Computed values

IrMo3 [Pm-3n] / DFT (r2SCAN) / bulk modulus 299 GPa
CePt2Be2N [I4/mmm], (101) surface / DFT-PBEsol / surface energy 1.86 J/m2